Q: What does LDA give for m-GaTe?
A: The E<sub>f</sub> is -0.30 eV/atom.
As measured, GaTe (C2/m) has a formation enthalpy of -78 kJ/mol (298 K, calorimetry).